Q: What does r2SCAN+rVV10 give for a Ru adatom on Pd(100) (remark: this method missed its lab check on barriers; the slab's magnetism may be an artefact)?
A: The minimum activation energy for surface diffusion by hopping is 1.143 eV and the E<sub>a</sub> (exchange mechanism, adatom with surface atom) is 0.735 eV.

Q: What does LAK on r2SCAN geometries give for an O atom (bonded to 1 In, 1 Ga and 1 Zn; 3.04 Å from the defect) at an O vacancy holding one H (charge +1; as H on metal; the missing O was bonded to 1 In, 1 Ga and 2 Zn; nearest metals Ga at 1.9 Å, Zn at 2.1 Å, Zn at 2.5 Å, In at 2.6 Å and Ga at 3.5 Å) in amorphous InGaZnO4 (cooled at 3 K/ps) (remark: such values missed their lab check; a learned potential made the glass)?
A: The C_Q(¹⁷O) is 5.22 MHz.

Task: estimate the rev-vdW-DF2 result for Co(0001) with an adlayer of N atoms (0.85 nm² surface supercell).
Answer: Φ at 9.4 adsorbates per nm² 6.26 eV, mean atoms-in-molecules (Bader) net charge per adsorbate at 9.4 per square nanometre -0.77 e, Φ at 10.6 adsorbates per nm² 6.35 eV, mean atoms-in-molecules (Bader) net charge per adsorbate at 10.6 per square nanometre -0.74 e, Φ at 11.8 adsorbates per nm² 6.43 eV and mean atoms-in-molecules (Bader) net charge per adsorbate at 11.8 per square nanometre -0.72 e

Task: estimate the harmonic transition-state theory on r2SCAN+rVV10//rev-vdW-DF2 result for dissociation of adsorbed SiF<sub>3</sub>I into adsorbed SiF<sub>3</sub> and an adsorbed I atom on Ni-terminated δ-Ni<sub>2</sub>Si(100) (axes b < a < c) (remark: the same calculation in rev-vdW-DF2 missed its lab check on barriers; DFT didn't follow the whole path).
Answer: log10 of the forward rate constant in s⁻¹ at 200 °C 9.4, log10 of the forward rate constant in s⁻¹ at 300 °C 9.9, log10 of the forward rate constant in s⁻¹ at 400 °C 10.3, common logarithm of the rate constant of the back reaction in s⁻¹ per site, at 300 °C and unit coverages -4.1 and log10 of the reactive sticking coefficient at 300 °C 0.0

Task: estimate the DFT-r2SCAN result for slip by 1/3[2-1-10] on the (0001) plane in Ru (ruthenium) (P6<sub>3</sub>/mmc, hexagonal).
Answer: magnitude of the slip vector 2.704 Å

Q: What does scalar-relativistic r2SCAN give for an isolated neutral Li–V atom pair (spin-polarized (unrestricted), lowest state found)?
A: The expectation value of the total spin-squared operator S² at r = 0.07 Å is 6.01, the expectation value of the total spin-squared operator S² at r = 0.1 Å is 6.01, the expectation value of the total spin-squared operator S² at r = 0.125 Å is 2.00, the expectation value of the total spin-squared operator S² at r = 0.15 Å is 2.00, the expectation value of the total spin-squared operator S² at r = 0.2 Å is 2.00 and the expectation value of the total spin-squared operator S² at r = 0.25 Å is 2.00.

Q: What does DFT-HSE06 give for W on C's site in C (Fd-3m) (with the pure elements as reservoirs) (remark: a hybrid suits this metal reservoir poorly; not checked against measurements)?
A: The midgap formation energy is 13.59 eV, the q minimizing the formation energy E<sub>f</sub>(q) at E<sub>F</sub> = E<sub>g</sub>/2 above the VBM is 0.00 e, the formation energy in the +2 charge state with the Fermi level at the valence band maximum is 11.94 eV, the formation energy in the +1 charge state with the Fermi level at the valence band maximum is 12.34 eV and the formation energy in the 0 charge state with the Fermi level at the valence band maximum is 13.59 eV.

Task: estimate the ωB97M-V/SMD//B3LYP-D4 result for H<sub>3</sub>PO<sub>4</sub>-mediated Si–N bond hydrolysis in Si(NH<sub>2</sub>)<sub>3</sub>–N(CH<sub>3</sub>)<sub>2</sub> (SiCN cluster model) in water (associative pathway, 3 additional explicit waters, etchant concentration 1 mol/L) (remark: this method missed its lab check).
Answer: Gibbs free energy of the reactant complex relative to the separated reactants at 25 °C -38.1 kJ/mol, free energy of TS1 (Si–O formation with H transfer) relative to the isolated reactants at 25 °C -10.0 kJ/mol, relative Gibbs energy of intermediate 1 (adduct, 25 °C, separated reactants = 0) -91.1 kJ/mol, Gibbs free energy of TS2 (2 H transfers) relative to the separated reactants at 25 °C -60.1 kJ/mol, second-intermediate free energy referenced to the free reactants (adduct, 25 °C) -78.4 kJ/mol and TS3 free energy relative to the reactants at infinite separation (Si-O bond-forming step with H transfer, T = 25 °C) -37.0 kJ/mol

Q: What does DFT-r2SCAN give for the vacancy-vacancy pair (V<sub>Si</sub>–V<sub>Si</sub>) in 4H-silicon carbide (h-site Si next to h-site Si, N↑ − N↓ equivalent to 6 μB with defect charge -2 and 5 μB with defect charge -3, not the ground-state form but a metastable one at charge -2) (remark: the same atoms are lower as another defect; the spin is unsure; the pair isn't bound at some charges; such barriers missed their lab check, and real ones can be far lower)?
A: The classical electron trapping barrier from configuration-coordinate potential energy curves, defect charge -2 before capture is 0.65 eV, the non-radiative electron-capture barrier by Marcus theory, starting from charge state -2 is 0.60 eV and the Marcus hole-capture barrier, q = -3 is 2.46 eV.

Task: estimate the transition-state theory on rev-vdW-DF2//r2SCAN+rVV10 result for the reaction OH* + tBuCOOH → O2CtBu* + H2O (tBuCOOH = pivalic acid) on amorphous SiO2 with 4.1 OH per nm² (1.45 nm² cell, gas at 10 Pa) (remark: this method missed its lab check on sticking probabilities; one patch of a glass that a learned potential made; the saddle covers only part of the step; the slab has a lower form).
Answer: k<sub>B</sub> T² d ln k/dT for the reaction from the adsorbed state at 250 °C 1.17 eV, decadic logarithm of the rate coefficient in s⁻¹ for reaction out of the adsorbed state at 250 °C 1.2, log10 of the rate constant of the reverse reaction in s⁻¹ at 250 °C 8.1 and log10 of the reaction probability per impingement at T = 250 °C -6.6

Q: What does harmonic transition-state theory on r2SCAN+rVV10//rev-vdW-DF2 give for SiH<sub>2</sub>Br(ads) → SiHBr(ads) + H(ads) on C54-TiSi<sub>2</sub>(131) (Si/Ti termination, a < b < c) (remark: the same calculation in rev-vdW-DF2 missed its lab check on barriers; the barrier may be too low, as DFT didn't follow the whole path)?
A: The log10 of the forward rate constant in s⁻¹ at 200 °C is 10.1, the log10 of the forward rate constant in s⁻¹ at 300 °C is 10.7, the log10 of the forward rate constant in s⁻¹ at 400 °C is 11.1 and the common logarithm of the rate constant of the back reaction in s⁻¹ per site, at 300 °C and unit coverages is 7.2.

Q: What does B2GP-PLYP-D3(BJ)//ωB97X-D3(BJ) give for the OsOF⁻ + F dissociation channel of electron attachment to an isolated OsOF<sub>2</sub> molecule (remark: not checked against measurements)?
A: The 0 K thermochemical limit for the reaction is 2.02 eV.

Task: estimate the r2SCAN+rVV10 result for the reaction Si-H + HF → Si-F + H2 of one molecule with one Si-H bond in amorphous silicon nitride with 20 at.% incorporated H (SiN:H, simulated as Si<sub>44</sub>N<sub>62</sub>H<sub>26</sub>) (at one 1.47 Å bond picked as typical, with the attacked Si bonded to H at 1.47, N at 1.72, N at 1.75 and N at 1.85 Å, and the leaving H to 1 Si, at the transition state) (remark: the glass is a bond-switching model).
Answer: wavenumber of the imaginary mode with the remaining glass immobilised 707 cm-1, Si(attacked)–H(leaving) distance 1.63 Å, Si···F separation of the attacked centre and the guest molecule's F 2.14 Å, internuclear distance r from the transferred H to the F of the attacking molecule 1.14 Å and distance of the transferred hydrogen atom from the leaving hydrogen atom 1.01 Å

Q: What does PBE0-D3(BJ) give for gaseous Sn(SiH3)Cl3?
A: The coordination bond length Sn-Si, central atom to ligand is 2.567 Å, the coordination bond length Sn-Cl, central atom to ligand is 2.318 Å, the IAO atomic charge at the Sn centre is 1.04 e and the QTAIM atomic charge q(Sn) at the central atom is 1.49 e.

Q: What does transition-state theory on r2SCAN+rVV10 give for the reaction Si-N + H2O → Si-OH + H-N of one molecule with one Si-N bond in Si<sub>2</sub>N<sub>2</sub>O in the amorphous state (for one representative 1.75 Å Si–N bond, attacked Si coordinated by 4 N, leaving N by 3 Si, at 109° and 121° to the breaking bond) (remark: not checked against measurements; a learned potential made the glass; the attacked bond doesn't fully break; no tunnelling or back reaction)?
A: The log10(A/s⁻¹) at 25 °C (ZPE term included in A) is 14.0, the intrinsic rate constant at 400 °C with the molecule in place at the bond (log10 of the value in s⁻¹) is -5.4, the reaction rate per bond at 400 °C in equilibrium with a gas reservoir at 1 bar (log10 of the value in s⁻¹) is -10.8, the log10(A/s⁻¹) at 400 °C (ZPE term included in A) is 12.9, the intrinsic rate constant at 900 °C with the molecule in place at the bond (log10 of the value in s⁻¹) is 2.1 and the reaction rate per bond at 900 °C in equilibrium with a gas reservoir at 1 bar (log10 of the value in s⁻¹) is -4.1.

Task: estimate the DFT-r2SCAN result for a Ga atom (neighbours O at 1.91, 1.92, 1.95, 2.02 and 2.06 Å; nearest metal Ga at 2.96 Å; 5.12 Å from the defect) at an O vacancy (charge +1; the missing O was bonded to 4 Ga; nearest metals Ga at 1.9 Å, Ga at 2.2 Å, Ga at 2.3 Å, Ga at 2.4 Å and Ga at 3.5 Å) in amorphous In-Ga oxide (In:Ga = 1:5) (remark: a learned potential made the glass; it may ionize in a larger cell; this form is never the stable one in HSE06).
Answer: s-like net spin within the atom's PAW radius 0.007 electrons, p-orbital spin population in the atom's PAW sphere 0.003 electrons and d-projected spin population within the atomic PAW sphere 0.000 electrons

Task: estimate the DFT-r2SCAN result for an In atom (bonded to 5 O; 3.89 Å from the defect) at an O vacancy holding one H (charge -1; as H on metal; the missing O was bonded to 1 Ga and 2 Zn; nearest metals In at 1.6 Å, In at 1.8 Å, Zn at 1.9 Å, Zn at 3.5 Å and In at 3.6 Å) in amorphous In-Ga-Zn oxide (In:Ga:Zn = 5:1:3) (remark: not checked against measurements; a learned potential made the glass; it may ionize in a larger cell; metals trap two of the electrons, and in HSE06 such forms are almost never as stable as charge +1; without the cell's charged background, about 0.2 eV higher per unit of positive charge; with the core hole its sign may differ).
Answer: initial-state In 1s core-level binding energy shift relative to the In average in the defect-free film 0.14 eV and In 1s binding energy shift without final-state effects, relative to the same atom in the absence of the defect -0.08 eV

Task: estimate the PBE0-D3(BJ)//ωB97X-D3(BJ) result for the gas-phase dissociative ionization e⁻ + n-C6H14 → nPr⁺ (rearranged) + nPr + 2 e⁻ (parent molecule: hexane).
Answer: 0 K thermochemical limit for the reaction 10.79 eV

Task: estimate the binary-encounter-Bethe (BEB) theory on Hartree-Fock orbitals with an ωB97M-V threshold result for gaseous TiCl(OH)2 (name: chlorodihydroxotitanium) (remark: not checked against measurements; Hartree-Fock's electronic state may differ from DFT's).
Answer: electron-impact ionization rate constant (Maxwellian EEDF, T<sub>e</sub> = 2 eV) 2.1e-16 m³/s, electron-impact ionization rate constant (Maxwellian EEDF, T<sub>e</sub> = 3 eV) 1.7e-15 m³/s, electron-impact ionization rate constant (Maxwellian EEDF, T<sub>e</sub> = 5 eV) 1.2e-14 m³/s and electron-impact ionization rate constant (Maxwellian EEDF, T<sub>e</sub> = 10 eV) 6.4e-14 m³/s

Task: estimate the binary-encounter-Bethe (BEB) theory on Hartree-Fock orbitals with an ωB97M-V threshold result for gaseous TiCpH3 (name: (cyclopentadienyl)trihydridotitanium) (remark: not checked against measurements; Hartree-Fock's electronic state may differ from DFT's).
Answer: electron-impact ionization rate constant (Maxwellian EEDF, T<sub>e</sub> = 2 eV) 4.4e-16 m³/s, electron-impact ionization rate constant (Maxwellian EEDF, T<sub>e</sub> = 3 eV) 3.4e-15 m³/s, electron-impact ionization rate constant (Maxwellian EEDF, T<sub>e</sub> = 5 eV) 2.1e-14 m³/s and electron-impact ionization rate constant (Maxwellian EEDF, T<sub>e</sub> = 10 eV) 1.1e-13 m³/s

Task: estimate the DFT-HSE06 result for a lanthanum atom occupying a tungsten lattice site in 2H-tungsten disulfide (P6<sub>3</sub>/mmc, hexagonal) (remark: the carriers may be the host's own; not converged with the cell's size; not checked against measurements).
Answer: zero-phonon transition energy for electron capture by the q = 0 defect 1.26 eV, Franck–Condon shift for electron capture at charge 0 0.02 eV, emission peak energy for radiative electron capture in charge state 0 1.24 eV and PL band width W(300 K) for electron capture by the 0 state 0.08 eV

Q: What does DFT-HSE06 give for a hafnium interstitial defect in Si (silicon) (charge +2, spin 1, about C3v symmetry, nucleus: Si with 4 Si at 2.35 to 2.52 Å and 1 Hf at 2.78 Å, 2.78 Å from the atom with the most spin, mean of 3 alike) (remark: the ground state is unsure)?
A: The site spin magnetisation (Voronoi-cell integration) is 0.081 electrons, the p-orbital spin population in the atom's PAW sphere is 0.012 electrons and the d-orbital spin population in the atom's PAW sphere is 0.005 electrons.

Q: What does CCSD(T)//PBE0-D3(BJ) give for the gas-phase reaction BCl2(NH2) → BCl(NH2) + Cl (remark: not checked against measurements)?
A: The BDE_298 is 498.5 kJ/mol.

Task: estimate the HSE06 on r2SCAN geometries result for a Zn atom (bonded to 4 O; 2.81 Å from the defect) at an O vacancy holding one H (charge -1; as H on metal; the missing O was bonded to 4 Zn; nearest metals Zn at 1.9 Å, Zn at 2.1 Å, Zn at 2.1 Å, Zn at 2.8 Å and Zn at 3.0 Å) in amorphous In-Ga-Zn oxide (In:Ga:Zn = 1:1:4) (remark: such values missed their lab check; a learned potential made the glass; it may ionize in a larger cell; metals trap two of the electrons, and in HSE06 such forms are almost never as stable as charge +1).
Answer: ⁶⁷Zn C_Q 20.4 MHz

Task: estimate the DFT-r2SCAN result for the bcc Mo(110) / AlNi-terminated Cmmm Ni5Al3(001) junction (bottom → top, 14:4 surface cells, ε<sub>max</sub> = 2.4%, close-packed rows ∥) (remark: this method missed its lab check; an idealized interface; it has moments that may be an artifact).
Answer: work of adhesion between lower Mo and upper Ni<sub>5</sub>Al<sub>3</sub> 4.23 J m⁻²

Task: estimate the PBE0-D3(BJ)//ωB97X-D3(BJ) result for the reaction TiF(NH<sub>2</sub>)(g) + e⁻ → TiF⁻(g) + NH<sub>2</sub>(g) (remark: not checked against measurements).
Answer: 0 K thermochemical limit for the reaction 3.11 eV

Q: What does DFT (LDA) give for a parallel bilayer of H-MoTe2 sliding from AbA BcB to AbA CaC stacking (sites lettered from the bottom, anions in capitals) (remark: not checked against measurements; the LDA lacks long-range dispersion)?
A: The interlayer binding energy per unit area is 13.69 meV/Å^2.

Q: What does optB88-vdW//rev-vdW-DF2 give for SiN(ads) on Mo(110) (remark: the same calculation in rev-vdW-DF2 missed its lab check)?
A: The E<sub>f</sub> [NH<sub>3</sub>(g)/SiH<sub>4</sub>(g)/H<sub>2</sub>(g) reference] is -1.64 eV.

Task: estimate the RPBE on rescaled r2SCAN geometries result for H trapped at a vacancy of Al in NbAl3 (I4/mmm) (the lowest of the inequivalent Al sites, H next to 2 Nb and 2 Al) (remark: not checked against measurements; it has a very soft mode at the vacancy, so its vibrations are rough).
Answer: H–vacancy binding energy (relative to interstitial H, positive for attraction, with r2SCAN ZPE correction) 0.84 eV

Task: estimate the ωB97X-D3(BJ) result for gaseous Fe(CO)5⁻ (doublet, anion of: pentacarbonyliron).
Answer: Hirshfeld partial charge on iron -0.15 e, algebraically smallest Hirshfeld charge of an individual carbon monoxide ligand -0.21 e, highest Hirshfeld charge on any carbonyl ligand -0.13 e, Hirshfeld atomic spin population of iron 0.53, lowest integrated Hirshfeld spin density on a single carbonyl ligand 0.00 and maximum Hirshfeld spin population on a single CO ligand 0.45

Task: estimate the RPBE//rev-vdW-DF2 result for CH<sub>3</sub>CCHCCH<sub>3</sub>* → CH<sub>3</sub>CCHCCH<sub>2</sub>* + H* on Al-terminated θ-CuAl<sub>2</sub>(001) with 10.9 O/nm² preadsorbed (1.46 nm² surface supercell) (remark: not checked against measurements; the surface itself rearranges; the layer rearranges into a higher form than its reference, and a lower one may exist; the layer has a lower arrangement that the search missed; may include a further rebuilding of the surface).
Answer: reaction energy at infinite separation of the adsorbed species 0.07 eV

Q: What does DFT-PBEsol give for antisite mixing between the sublattices of AlIr (Pm-3m, cubic) (long-range order parameter S = 0.51, with 1 fully ordered and 0 fully disordered) (remark: the lattice partly rebuilt itself on relaxing; a cell changed shape, which a film might not allow; not fully relaxed)?
A: The crystal density is 12.9 g/cm3 and the volume change relative to the perfect crystal with the same number of lattice sites (uncertainty at least 0.5 percentage points) is 5.5 %.